{"formula": "Ta2CoAl3", "sg": "P63/mmc", "case": "(10-10) surface, 4.4 Å film", "xc": "HSE06", "density of electronic states g(E) within roughly 0.2 eV on either side of the Fermi level [states/eV per atom]": 0.459, "spin polarization near the Fermi level [%]": 13.77, "maximum spin magnetic moment on a single atom [Bohr magnetons]": 1.354}
{"formula": "CaHgSn", "case": "(10-10) film, about 8 Å thick", "xc": "PBEsol+D3(BJ)", "density of electronic states g(E) within roughly 0.2 eV on either side of the Fermi level [states/eV per atom]": 0.644}
{"formula": "HfTi4N4", "sg": "I4/m", "case": "(001) surface plane, 6.3 Å film", "xc": "HSE06", "density of electronic states g(E) within roughly 0.2 eV on either side of the Fermi level [states/eV per atom]": 0.247}
{"formula": "Ta4Pt5Zn", "sg": "P4/mmm", "case": "(101) surface plane, 11.1 Å film", "xc": "r2SCAN", "density of electronic states g(E) within roughly 0.2 eV on either side of the Fermi level [states/eV per atom]": 0.612}
{"formula": "Mg2CoSn", "sg": "P63/mmc", "case": "(0001) surface, 8.6 Å film", "xc": "N12", "density of electronic states g(E) within roughly 0.2 eV on either side of the Fermi level [states/eV per atom]": 0.473}
{"formula": "MoMnFeGa", "sg": "F-43m", "case": "(110) surface plane, 6.1 Å film", "xc": "r2SCAN", "remark": "doubtful", "density of electronic states g(E) within roughly 0.2 eV on either side of the Fermi level [states/eV per atom]": 0.611, "spin polarization near the Fermi level [%]": -3.77, "maximum spin magnetic moment on a single atom [Bohr magnetons]": 4.071}
{"formula": "Sc2FeSi2", "sg": "C2/m", "xc": "r2SCAN", "density of electronic states g(E) within roughly 0.2 eV on either side of the Fermi level [states/eV per atom]": 0.586}
{"formula": "RhCo", "sg": "P4/mmm", "case": "(110) surface plane, 9.2 Å film", "xc": "LDA", "density of electronic states g(E) within roughly 0.2 eV on either side of the Fermi level [states/eV per atom]": 1.997, "spin polarization near the Fermi level [%]": -25.46, "maximum spin magnetic moment on a single atom [Bohr magnetons]": 1.734}
{"formula": "ScFeSi", "sg": "P4/nmm", "xc": "HSE06", "density of electronic states g(E) within roughly 0.2 eV on either side of the Fermi level [states/eV per atom]": 0.537}
{"formula": "CaZn2GaSi", "case": "(100) film, about 8 Å thick (on the ordered crystal's own axes), with Ba for the outermost Ca", "xc": "PBEsol", "density of electronic states g(E) within roughly 0.2 eV on either side of the Fermi level [states/eV per atom]": 0.346}
{"formula": "CaMgAu2", "sg": "R-3m", "case": "(11-20) surface plane, 7.0 Å film", "xc": "HSE06", "density of electronic states g(E) within roughly 0.2 eV on either side of the Fermi level [states/eV per atom]": 0.329}
{"formula": "CrAs2", "sg": "C2/m", "case": "(100) surface, 3.8 Å film", "xc": "PBEsol", "density of electronic states g(E) within roughly 0.2 eV on either side of the Fermi level [states/eV per atom]": 0.511, "spin polarization near the Fermi level [%]": 37.10, "maximum spin magnetic moment on a single atom [Bohr magnetons]": 1.889}
{"formula": "Mg4Zn3", "sg": "P63/m", "case": "(0001) surface plane, 9.2 Å film", "xc": "MVS", "density of electronic states g(E) within roughly 0.2 eV on either side of the Fermi level [states/eV per atom]": 0.302}
{"formula": "Zr4FeCu3", "sg": "P4/mmm", "xc": "r2SCAN", "density of electronic states g(E) within roughly 0.2 eV on either side of the Fermi level [states/eV per atom]": 0.705, "spin polarization near the Fermi level [%]": -9.39, "maximum spin magnetic moment on a single atom [Bohr magnetons]": 1.837}
{"formula": "ScZrRh2", "sg": "Fm-3m", "xc": "TM", "density of electronic states g(E) within roughly 0.2 eV on either side of the Fermi level [states/eV per atom]": 0.800, "mean Fermi velocity ⟨vF⟩ [10⁵ m/s]": 4.073}
{"formula": "Ta2VC2", "sg": "R-3m", "case": "(11-20) surface plane, 9.2 Å film", "xc": "PBEsol", "density of electronic states g(E) within roughly 0.2 eV on either side of the Fermi level [states/eV per atom]": 0.616}
{"formula": "SnGe4C", "sg": "I-4m2", "xc": "LDA", "density of electronic states g(E) within roughly 0.2 eV on either side of the Fermi level [states/eV per atom]": 0.209}
{"formula": "TiAl2", "sg": "I41/amd", "case": "(001) surface plane, 12.1 Å film", "xc": "LDA", "density of electronic states g(E) within roughly 0.2 eV on either side of the Fermi level [states/eV per atom]": 0.490}
{"formula": "La4SbSe2S", "sg": "Imma", "case": "(110) surface plane, 6.1 Å film", "xc": "LDA", "density of electronic states g(E) within roughly 0.2 eV on either side of the Fermi level [states/eV per atom]": 0.441}
{"formula": "SrCuZn3", "sg": "Cmcm", "case": "(100) surface, 12.0 Å film", "xc": "r2SCAN+D3(BJ)", "density of electronic states g(E) within roughly 0.2 eV on either side of the Fermi level [states/eV per atom]": 0.601}
{"formula": "Ti6Ta2Mo", "sg": "P-3", "case": "(0001) surface plane, 8.4 Å film", "xc": "N12", "remark": "doubtful: the cells may differ in a second way, such as a distortion that only some of them made, so their differences needn't come from the stated change", "density of electronic states g(E) within roughly 0.2 eV on either side of the Fermi level [states/eV per atom]": 1.548}
{"formula": "ZrIrCu", "sg": "Cmcm", "case": "(100) surface plane, 8.4 Å film", "xc": "r2SCAN+SOC", "density of electronic states g(E) within roughly 0.2 eV on either side of the Fermi level [states/eV per atom]": 0.602}
{"formula": "RhMn3Te8", "sg": "R-3m", "case": "sheet, 2 layers", "xc": "HSE06", "density of electronic states g(E) within roughly 0.2 eV on either side of the Fermi level [states/eV per atom]": 0.298, "spin polarization near the Fermi level [%]": 53.23, "maximum spin magnetic moment on a single atom [Bohr magnetons]": 3.922}
{"formula": "Pd5Au4Ag2", "sg": "P-1", "case": "(100) surface plane, 9.5 Å film", "xc": "LDA", "density of electronic states g(E) within roughly 0.2 eV on either side of the Fermi level [states/eV per atom]": 0.583}
{"formula": "WCrB", "sg": "Immm", "case": "(100) surface plane, 7.6 Å film", "xc": "PBEsol", "density of electronic states g(E) within roughly 0.2 eV on either side of the Fermi level [states/eV per atom]": 0.763}
{"formula": "CsF2", "case": "(001) film, about 11 Å thick, with Cl for the outermost F", "xc": "v2-sregTM", "remark": "doubtful: the average over energy may be far from the value at the Fermi level itself, and can even change the other way", "density of electronic states g(E) within roughly 0.2 eV on either side of the Fermi level [states/eV per atom]": 1.719}
{"formula": "HfZr2Ti2N5", "sg": "I4mm", "case": "(110) surface plane, 4.4 Å film", "xc": "N12", "density of electronic states g(E) within roughly 0.2 eV on either side of the Fermi level [states/eV per atom]": 0.531}
{"formula": "V4Pt5Au", "sg": "P4/mmm", "xc": "PBEsol", "density of electronic states g(E) within roughly 0.2 eV on either side of the Fermi level [states/eV per atom]": 0.685, "G_Hill [GPa]": 109.2, "E_VRH [GPa]": 286.3, "second-order elastic constant C11 [GPa]": 506.2, "second-order elastic constant C12 [GPa]": 101.4, "second-order elastic constant C13 [GPa]": 169.2}
{"formula": "La8Zn", "sg": "I4/mmm", "xc": "HSEsol", "density of electronic states g(E) within roughly 0.2 eV on either side of the Fermi level [states/eV per atom]": 1.158}
{"formula": "Au3Sb2", "sg": "R-3m", "xc": "PBEsol", "density of electronic states g(E) within roughly 0.2 eV on either side of the Fermi level [states/eV per atom]": 0.422}
{"formula": "Sc2ZrIn", "case": "(100) film, about 13 Å thick ({110} on the underlying tetragonal axes), with Ti for the outermost Sc", "xc": "LDA", "density of electronic states g(E) within roughly 0.2 eV on either side of the Fermi level [states/eV per atom]": 1.405}
{"formula": "Ti4Ir2Co", "sg": "R-3m", "xc": "HSE06", "density of electronic states g(E) within roughly 0.2 eV on either side of the Fermi level [states/eV per atom]": 0.457, "spin polarization near the Fermi level [%]": 34.05, "maximum spin magnetic moment on a single atom [Bohr magnetons]": 1.828}